Simulation summary

Y2Pt6Si (R-3m) was studied in HSE (remark: doubtful: it includes the strain energy of another functional's geometry), where its ΔHf equals -1.3 eV per atom.
Within GGA-PBEsol, a neutral P vacancy (site 4 of 5) in Ga5AlP5Sb (Pmm2) (24-atom cell, from the pure elements) is found to have an E_form of 2.5 eV.
Within PET-OMat-S (machine-learned potential), Ti3Co2Al3 (P-62m) (remark: without LO-TO splitting) is found to have a highest optical phonon frequency at Γ of 366 cm-1.
As measured, HgSe (F-43m) has an ionisation energy of 5.8 eV (photoelectric threshold). Within GAM, the (001) surface of HgSe (Pmmn) (6.4 Å film) is found to have an ionization potential (IP) of 4.7 eV.
Within GGA-PBEsol, AgHg2InSe4 (I-42m) is found to have a calculated band gap Eg of 0.0 eV.
Within rev-vdW-DF2, WTi2SnS8 (C2/m) is found to have a density of states within about 0.4 eV of the Fermi energy of 0.373 states/eV per atom.
Within GGA-PBEsol, a (110)-oriented Nb8Au surface (I4/mmm) (13.7 Å film) is found to have an electron work function of 4.6 eV.
Within HSE, Ta5Fe (C2/m) is found to have a mean atomic volume of 17 Å³/atom.
The (010) surface of NbCuSn (Pnma) (7.8 Å film) was studied in BEEF-vdW (remark: doubtful: it includes the strain energy of another functional's geometry), where its surface formation energy equals 1.6 J/m².
Ba3Sc2ZrO9 (P-3m1) was studied in r²SCAN, where its a equals 5.921 Å and its lattice constant c equals 7.265 Å.
Within HSE, the (100) surface of YSc2N3 (Cmcm) (17.1 Å film) is found to have a calculated band gap Eg of 1.7 eV.
Within r²SCAN, a (11-20)-oriented ZrAuIn surface (P63mc) (11.4 Å film) is found to have a density of states within about 0.2 eV of the Fermi energy of 0.775 states/eV per atom.
Within HSE, the (11-20) surface of LaYPS (R3m) (6.1 Å film) is found to have a calculated band gap Eg of 0.0 eV.
Within DD-r2SCANH, CsKNa2Te2 (P4mm) is found to have a calculated widest band gap in the vicinity of the Fermi level of 3.506 eV and a calculated HOMO-LUMO gap of 3.506 eV.
Within r2SCAN+D3(BJ)-ATM, Sc4Ag2InAl (R-3m) (remark: doubtful: it includes the strain energy of another functional's geometry) is found to have a ΔHf of -0.4 eV per atom.
CrMo2CN2 (P-6m2) was studied in HSE, where its density of states within about 0.4 eV of the Fermi energy equals 0.466 states/eV per atom.